Calculated properties

r²SCAN gives Cs3K2ScF9 (No. 164) a K-site V_zz of -0.85 ×10²¹ V/m², a η of the EFG at K of 0.00, a size of the K NMR quadrupolar coupling C_Q of 1.24 MHz, a highest-frequency K NQR line of 0.618 MHz and a Sc-site V_zz of -0.02 ×10²¹ V/m². r²SCAN gives Sc2Pd5In (Pbam) a Sc-site V_zz of -0.41 ×10²¹ V/m², a η of the EFG at Sc of 0.89, a size of the Sc NMR quadrupolar coupling C_Q of 2.16 MHz, a highest-frequency Sc NQR line of 0.424 MHz, an In-site V_zz of 3.35 ×10²¹ V/m² and a η of the EFG at In of 0.77. r²SCAN+U predicts that Ac2MgVO6 (No. 148) has a Mg-site V_zz of 0.189 ×10²¹ V/m², a η of the EFG at Mg of 0.00, a size of the Mg NMR quadrupolar coupling C_Q of 0.909 MHz, a highest-frequency Mg NQR line of 0.273 MHz, an Ac-site V_zz of 2.31 ×10²¹ V/m² and a η of the EFG at Ac of 0.00. r²SCAN+rVV10 predicts that Tl2NpCl4F2 (No. 12) has a Tl-site V_zz of 3.09 ×10²¹ V/m², a η of the EFG at Tl of 0.25, a Cl-site V_zz of 4.31 ×10²¹ V/m², a η of the EFG at Cl of 0.99, a size of the Cl NMR quadrupolar coupling C_Q of 8.51 MHz and a highest-frequency Cl NQR line of 4.90 MHz.